DFT results

ordered Sn0.25Ge0.5Si0.25O2 (P2/m), +0.5% biaxial strain parallel to (001) by PBEsol -> energy difference ΔE with respect to the unstrained lattice 0.447 meV per atom, avg. in-plane stress (+ = tension) 1.726 GPa
Tl6Au4Rb (P-6m2) by r²SCAN+D4 (remark: doubtful) -> near-Fermi-level density of states (DOS, window half-width ≈ 0.4 eV) 0.361 states/eV per atom
Ni6SbSe2 (I4mm) by WC -> ΔEf -0.10 eV per atom
ordered Sn0.25Ge0.25Si0.5O2 (Immm), +1.5% [001]/[100] shear strain by PBEsol -> CBM effective mass 0.31 mₑ
AlB6N6P (Fmm2) by PBE+D3(BJ) -> cell volume per atom 10.6 Å³/atom
ZrSiC2 (P63mc) by PET-OMat-S (machine-learned potential) -> VRH shear modulus G 52.97 GPa, Young's modulus (Voigt–Reuss–Hill average) 142.4 GPa, elastic stiffness coefficient c11 249.1 GPa, elastic stiffness coefficient c12 97.72 GPa, elastic stiffness coefficient c13 90.37 GPa, elastic stiffness coefficient c33 325.9 GPa
TaNbV2O10 (Pm) by vdW-DF-C09 -> harmonic average of the effective mass of holes over crystal directions 2.101 mₑ
SnZnN2 (P3m1) by CHGNet 0.3.0 (machine-learned potential) -> elastic stiffness coefficient c44 19.01 GPa, Poisson's ratio (Voigt–Reuss–Hill average) 0.370, polycrystalline longitudinal elastic wave velocity vl 4.655 km s⁻¹, S-wave velocity of the polycrystalline material 2.112 km s⁻¹, θD^el 293.6 K
ordered Hf0.5Zr0.5O2 (P21), -1.2% biaxial strain parallel to (001) by CHGNet 0.3.0+D3(BJ) (machine-learned potential) -> energy difference ΔE with respect to the unstrained lattice 2.890 meV per atom, avg. in-plane stress (+ = tension) -3.533 GPa
Ti2ZrPb3O9 (P-3m1) by PBE -> unit cell dimension a 5.711 Å, length of lattice vector c 7.093 Å, theoretical density 7.895 g cm⁻³, mean distance to the closest neighbouring atom 2.109 Å
SrSi2 (R-3m) by r2SCAN -> near-Fermi-level density of states (DOS, window half-width ≈ 0.2 eV) 0.166 states/eV per atom, average Fermi velocity 4.222 10⁵ m/s
Al3Se2S, sheet by PBEsol (remark: doubtful) -> harmonic average of the effective mass of holes over crystal directions 2.668 mₑ
L12 Ni3Ge (Pm-3m) by SCAN -> cell volume per atom 10.9 Å³/atom
In2GeSiO7 (Cm), +1% [010] uniaxial strain by PBEsol -> cell volume per atom 12.5 Å³/atom
VBiSe4 (P-6m2) by MACE-MPA-0 (machine-learned potential) (remark: doubtful: it includes the strain energy of another functional's geometry) -> ΔEf -0.20 eV per atom
MnPt2Ni3 (P4/mmm) by PBEsol -> theoretical density 13.80 g cm⁻³, mean distance to the closest neighbouring atom 2.541 Å, unit cell dimension a 2.680 Å, length of lattice vector c 10.40 Å, mean first-shell distance at the Ni site 2.639 Å